formula  symmetry  system  theory  average DOS within approximately ±0.4 eV of the Fermi level [states/eV per atom]
Ag2P4Sr3Zn2  P-3m1, no. 164  (10-10) biaxial strain, ε = +2.4%  vdW-DF-cx  0.084